Simulation summary

* amorphous In-Ga-Zn-O (In:Ga:Zn = 1:4:1), O atom (bonded to 1 In and 3 Ga; 2.84 Å from the defect) at an O vacancy (charge 0; the missing O was bonded to 3 Ga; nearest metals Ga at 1.6 Å, Ga at 1.7 Å, Ga at 2.4 Å, Ga at 2.8 Å and Ga at 3.2 Å): HSE06 on r²SCAN geometries (remark: such values missed their lab check; a learned potential made the glass) C_Q(¹⁷O) -1.16 MHz
* Si0.5Ge0.5(100)-(2×1), with one Cl on each dimer atom, etch step H(g) → H (on its neighbour Si), with the surface's Ge-Si parted (the first reaction of H• near the Ge-Si dimer bond of (*Si)2(*SiCl)GeCl), at a site where one Si atom starts bonded to Cl at 2.04, Ge at 2.38, Ge at 2.39, Ge at 2.46 Å, 1.22 nm² cell: r²SCAN+rVV10 (remark: not checked against measurements; its electronic state is in doubt; one random arrangement of the alloy) ΔE_rxn (separated reactants → product) -1.14 eV
* RhAl (Pm-3m), F trapped at a vacancy of Al, F next to 8 Rh and 6 Al, including the vacancy's formation, F taken from HF with release of H2, removed Al referred to the pure element: RPBE on rescaled r²SCAN geometries (remark: not checked against measurements) solution energy without ZPE correction 4.12 eV, zero-point-corrected dissolution energy (zero-point term from r²SCAN) 4.04 eV
* β-Si₃N₄ (0001) slab with 6.0 surface NH₂ and 6.0 surface NH per square nanometer, etch step (*N)2(*NH)Si(CF3) + H2O(g) → (*N)2Si(CF3)(OH) + *NH2 (H2O breaking the Si-N back bond (to *NH)), lateral cell area of 1.50 nm²: ωB97M-V//r²SCAN+rVV10 (remark: r2SCAN+rVV10 missed its lab check on barriers) forward activation barrier starting from the adsorbed reactant 2.33 eV, transition-state energy relative to the separated reactants 1.88 eV, activation energy of the reverse reaction, measured from an intermediate 0.69 eV
* 3C-SiC (F-43m), vacancy of C, in its lowest form at each charge: hybrid DFT (HSE06) (remark: not checked against measurements) (+/2+) defect level above the top of the valence band 1.73 eV, pressure derivative of the (+2/+1) level position above the valence-band maximum -5 meV/GPa, pressure coefficient of the (+2/+1) transition level relative to the conduction band, as depth below the CBM 3 meV/GPa
* overall reaction NbI₅(g) + (13/2) SiH₂I₂(g) = NbSi₂(s) + (9/2) SiI₄(g) + (13/2) H₂(g): CCSD(T) with measured sublimation enthalpies and rev-vdW-DF2's formation energy of the solid ΔH_298K for the reaction -2.83 eV
* adsorbate-free Co(0001) surface, ordered monolayer of the thiol C2H6S (R-SH → RS* + ½ H2, R = ethyl): optB88-vdW on rev-vdW-DF2 geometries (remark: this kind of calculation missed its lab check) packing density with the lowest energy per molecule among 3.81, 4.76 and 5.44 4.76 molecules/nm²
* transition state in the aqueous cleavage of the Ti-N bond of Ti(NH2)3-NHTi(NH2)3 (a cluster model of a nitrogen-rich nitride of Ti) by acid hydrolysis with H3O⁺, 3 further explicit waters, etchant at 1 mol/L, hydrolysis; at this point: Ti-N breaks: B3LYP-D4/C-PCM Ti–N(leaving group) distance 3.443 Å, absolute value of the imaginary frequency 55 cm-1
* Ru(0001) + (2×2)-O_hcp at θ = 1/4, reaction MoO2Cl2 → MoOCl2* + O*, lateral cell area: 1.01 nm²: rev-vdW-DF2//r²SCAN+rVV10 (remark: not checked against measurements) E(adsorbed products) − E(separated reactants) -1.58 eV
* low-density amorphous InGaZnO₄ (5.24 g/cm³) with one O atom replaced by N, in place of an O atom that was bonded to two Ga (1.86, 1.90 Å) and two Zn (2.03, 2.27 Å): hybrid DFT (HSE06) (remark: a learned potential made the glass; not checked against measurements, and a related check on crystals missed; the RPA puts such levels lower in energy; one site in one model; includes a lasting rearrangement of the glass) (-/+) defect level below the bottom of the conduction band 1.44 eV
* amorphous In-Ga-Zn oxide (In:Ga:Zn = 2:3:1), metal with a share of the trapped electrons at interstitial H (charge -1; with two electrons trapped on metals): HSE06 on r²SCAN geometries (remark: such values missed their lab check, which had only other elements; a learned potential made the glass; most sites may ionize in a larger cell; some sites include a lasting rearrangement of the glass; most sites are probably less stable than at charge +1) average magnitude of C_Q = e²qQ/h for ¹¹⁵In over 7 sites where the species is In 274 MHz, lowest absolute value of C_Q(¹¹⁵In) across 7 sites occupied by indium 181 MHz, magnitude of the ¹¹⁵In NQCC C_Q, highest of 7 In-occupied sites 363 MHz, variability (1 SD) in the magnitude of the ¹¹⁵In QCC (C_Q) across 7 In-occupied sites 66 MHz
* bare W(110) slab, intact adsorbed Ru(EtCp)2, coverage 0.88 × 10¹⁴ cm⁻²: r²SCAN on r²SCAN+rVV10 geometries (remark: partly dissociated, with a bond stretched by over 18%) adsorbate-modified work function 3.26 eV
* gaseous C6F14⁻, doublet, much stretched, anion of: perfluorohexane: ωB97X-D3(BJ) closest C-F distance 1.336 Å, shortest C-C distance 1.482 Å
* monoclinic hafnium(IV) oxide, Y_{Hf}–V_{O} complex, charge 0, spin 1/2, on the O site with 3 Hf at a mean 2.08 Å, about C1 symmetry, nucleus: Hf with 6 O at 2.03 to 2.22 Å, with the most spin: DD-PBE0 on HSE06 geometries (remark: hardly checked against measurements for such a metal; the orbital term is left out, and may be large; the isotropic part lacks core polarization) ¹⁷⁷Hf isotropic hyperfine parameter a_iso 173 MHz, ¹⁷⁷Hf dipolar HFC A_dip (A∥ = A_iso + 2A_dip) 14.2 MHz
* reaction SiH* → H* + Si* on Mo/Si-terminated tetragonal MoSi2(110): harmonic transition-state theory on rev-vdW-DF2 (remark: this method missed its lab check on barriers) log10 of the rate constant of the forward reaction in s⁻¹ at 200 °C 11.4, log10 of the rate constant of the forward reaction in s⁻¹ at 300 °C 11.7, log10 of the rate constant of the forward reaction in s⁻¹ at 400 °C 11.9, log10 of the reverse rate constant in s⁻¹ at 300 °C, per site at unit coverages 10.9
* hafnium zirconate (#7), C_{O} center, polar orthorhombic phase, Hf and Zr in alternate (001) planes, charge -1, spin 1/2, on the O site with 2 Hf and 2 Zr at a mean 2.19 Å, about C1 symmetry, nucleus: O with 2 Hf at 2.08 to 2.11 Å and 1 Zr at 2.14 Å, 4.27 Å from the atom with the most spin: r²SCAN on HSE06 geometries (remark: this charge is never the stable one; in a test radical the isotropic part was over 25% off the all-electron value) isotropic ¹⁷O hyperfine constant A_iso -10.5 MHz, anisotropic part b of the ¹⁷O hyperfine interaction (A∥ = a_iso + 2b) -3.06 MHz
* RuAl (Pm-3m), step along [1-11] on the (110) surface, unreconstructed, one layer high, from the vicinal (4 3 -1) surface with terraces 8.5 Å wide, for the Al atom with 12 neighbours within 3.09 Å: DFT (PBEsol) outward displacement from the bulk position normal to the vicinal surface 0.02 Å, average change from bulk in the lengths of bonds to neighboring atoms -0.1 %
* reaction MoO2Cl2(g) + 3 SiH4(g) → Mo(s) + SiCl2(g) + 2 SiO(g) + 6 H2(g): rev-vdW-DF2 (remark: this method missed its lab check, putting depositions too far uphill) ΔE_rxn (electronic) 2.92 eV, reaction free energy ΔG(T = 200 °C, pi = 1 bar for each gas) -0.35 eV, reaction free energy ΔG(T = 300 °C, pi = 1 bar for each gas) -0.97 eV, reaction free energy ΔG(T = 400 °C, pi = 1 bar for each gas) -1.60 eV
* NH2 adsorbed on Si-terminated ZrSi2(021) (axes c < a < b): RPBE//rev-vdW-DF2 (remark: the same calculation in rev-vdW-DF2 missed its lab check) formation energy relative to NH₃(g) and H₂(g) -0.99 eV
* gaseous tris(dimethylamido)gallium (Ga(NMe2)3), Ga atom (bonded to 3 N), gas phase, single molecule: r²SCAN+rVV10 bonded Ga–N distance 1.81 Å
* InP (110) surface, bare before adsorption, with 2.7 × 10¹⁴ Cl atoms/cm² adsorbed, lateral cell area of 1.47 nm²: r²SCAN+rVV10 (remark: a rebuilt layer, which a real surface needn't reach) avg. Bader partial charge prior to modification, surface P binding 1 added Cl -0.82 e, average Bader charge on surface P atoms with 1 added Cl, after surface modification 0.24 e, average initial length of the P–In back bonds left unbroken by the modification, for surface P atoms that bond to 1 added Cl 2.509 Å, final mean length of surviving P–In back bonds at surface P coordinated by 1 added Cl 2.677 Å
* clean copper (111) surface, reaction SiH4 → SiH3* + H* (dissociative adsorption), 0.88 nm² slab cell: r²SCAN+rVV10 Bader atomic charge Q(Cu) of the reacting atom in the transition-state structure -0.07 e, Bader atomic charge Q(Si) of the reacting atom in the transition-state structure 2.13 e, Bader atomic charge Q(H) of the reacting atom in the transition-state structure -0.32 e
* dimer-reconstructed Si(100)-(2×1) surface with each dimer atom capped by one H, etch step (*Si)2(*SiH)SiH + H2O(g) + H2O(g) → (*Si)2SiH(OH) + *SiH2 + H2O(g) (H2O breaking the Si-Si dimer bond, with a second H2O as the proton's relay), lateral cell area of 1.18 nm²: r²SCAN+rVV10 (remark: this method missed its lab check on barriers) forward activation barrier starting from the adsorbed reactant 1.16 eV, transition-state energy relative to the separated reactants 0.59 eV, energy barrier of the back reaction from the adsorbed products 1.69 eV
* clean TiN(100) surface, reaction Ru(dmbd)(CO)3 → Ru(dmbd)(CO)2* + CO* (Ru(dmbd)(CO)3 = tricarbonyl(2,3-dimethylbutadiene)ruthenium) at a full inhibitor layer of butylphosphonic acid (bound by BuPO3H2 → PC4H10O3* + ½ H2; 5.6 per nm²), less one molecule per cell,, lateral cell area: 1.78 nm²: r²SCAN+rVV10 (remark: not checked against measurements; from a constrained structure, not a true saddle) transition-state energy relative to the separated reactants 3.93 eV, ΔETS = ETS(with inhibitor) − ETS(without inhibitor), best site on each surface 4.93 eV